DFT results

At the r2SCAN meta-GGA level, hexagonal Mn5Si3 in P6_3/mcm, hexagonal shows a spin polarisation of the current along its most favourable direction of 0.0 %, a maximum altermagnetic spin splitting of 0.00 eV, an average altermagnetic spin splitting of 0.000 eV and an energy by which the lowest altermagnetic ordering is favored over its best non-AM competitor of -216.9 meV per magnetic atom.
At the r²SCAN+rVV10 level, marcasite-type manganese diantimonide shows a spin polarisation of the current along its most favourable direction of 0.0 %, a maximum altermagnetic spin splitting of 0.00 eV, an average altermagnetic spin splitting of 0.000 eV and an energy by which the lowest altermagnetic ordering is favored over its best non-AM competitor of -188.1 meV per magnetic atom.